Calculated properties

LDA gives neutral H_i in ordered Mg0.5Zn0.5O (Pmc21) (32-atom supercell, referenced to the pure elements) (remark: doubtful: it includes the strain energy of another functional's geometry) a formation enthalpy of 1.3 eV.
PET-OMat-S (machine-learned potential) gives neutral v_Rh in Rh-Sn compound Rh3Sn7 (Im-3m) (40-site supercell, μ_Sn at the Sn-rich limit) a formation enthalpy of 0.7 eV.
PET-OMat-S (machine-learned potential) gives neutral v_N (next to 4 Hf and 2 Sc) in scandium hafnium nitride (ScHf3N4) (Pm-3m) (32-atom supercell, referenced to the pure elements) a formation enthalpy of 3.8 eV.
MACE-MPA-0 (machine-learned potential) predicts that a neutral N interstitial in Au5SiSb (P4/mmm) (28-atom cell, from the pure elements) has a formation enthalpy of 1.7 eV.
r²SCAN+rVV10 predicts that neutral Ni_P (5-fold site) in calcium nickel phosphide (Ca2Ni3P4) (P-4m2) (36-atom supercell, referenced to the pure elements) has a formation enthalpy of 2.3 eV.
r2SCAN gives a neutral C vacancy (site 1 of 5) in Si7C5 (Pm) (48-atom cell, Si-rich) a formation enthalpy of 2.0 eV.
HSE06 predicts that a neutral Au interstitial in AuCu5Sn5Bi (P1) (24-atom cell, from the pure elements) (remark: doubtful: it includes the strain energy of another functional's geometry) has a formation enthalpy of 0.4 eV.
r²SCAN+rVV10 gives neutral Ni_Mo in molybdenum nickel silicide (MoNi2Si2) (P4/mbm) (30-atom supercell, referenced to the pure elements) a formation enthalpy of 0.6 eV.
r²SCAN+D4 gives neutral v_O (site 1 of 8) in ordered Cd0.125Zn0.875O (P3m1) (48-atom supercell, referenced to the pure elements) a formation enthalpy of 4.3 eV.
r2SCAN predicts that neutral Zr_i in zirconium antimonide (Zr5Sb3) (P63/mcm) (32-site supercell, μ_Zr at the Zr-rich limit) has a formation enthalpy of 1.3 eV.
PBEsol gives a neutral Ge vacancy (next to 2 Ta and 8 Ti) in Ti4TaGe3 (I4/mcm) (32-atom cell, from the pure elements) a formation enthalpy of 3.9 eV.
r2SCAN predicts that neutral v_F (site 2 of 3) in CrOF3 (P41) (40-atom supercell, referenced to the pure elements) has a formation enthalpy of 3.1 eV.
r²SCAN+SOC gives a neutral Ru vacancy (next to 8 Ti) in Ti2Ru3Ga (P4/mmm) (24-atom cell, from the pure elements) a formation enthalpy of 3.2 eV.
PBEsol predicts that neutral v_Zr in yttrium zirconium tantalum nitride (Y3Zr3TaN8) (R-3m) (30-atom supercell, referenced to the pure elements) has a formation enthalpy of 7.4 eV.
HSE06 predicts that a neutral N interstitial in Pd5CuSn2 (Pbam) (32-atom cell, from the pure elements) (remark: doubtful: it includes the strain energy of another functional's geometry) has a formation enthalpy of 3.6 eV.
PBEsol gives neutral Co_S (5-fold site) in pentlandite-type FeCo8S8 (34-atom supercell, referenced to the pure elements) a formation enthalpy of 5.2 eV.